Calculated properties

When ScLaBiFeO₆ [R3, no. 146] ((0001)-plane biaxial strain: +1.6%) is calculated with mBJ, the computed band gap is 2.3 eV.

When CuSe₂O₅ [C2/c, no. 15] is calculated with r²SCAN+D3(BJ) (remark: not the ground state), the shortest Se nearest-neighbour distance is 1.676 Å and the largest Se–ligand distance in the first coordination shell is 1.838 Å.